Computed values

According to transition-state theory on optB88-vdW//r2SCAN+rVV10 (no better than guessing on published processes), the initial uptake of HfCl4 after the inhibitor butylphosphonic acid (100 Pa; a layer with a one-molecule gap in each cell wherever it stays) on bare Cu(111) versus hydroxylated monoclinic ZrO2(-111), with 4.5 bridging OH per nm² (precursor at 10 Pa) (remark: r2SCAN+rVV10 missed its lab check on sticking probabilities; first steps on ideal surfaces, not a film's selectivity; this approach missed its lab check on selectivity; uptake on Cu(111) is rough; uptake on ZrO2 is rough) has a log10 of the relative uptake rate on Cu(111) versus ZrO2 at 150 °C of -7.7, a log10 of the relative uptake rate on Cu(111) versus ZrO2 at 250 °C of -6.3 and a log10 of the relative uptake rate on Cu(111) versus ZrO2 at 350 °C of -5.3.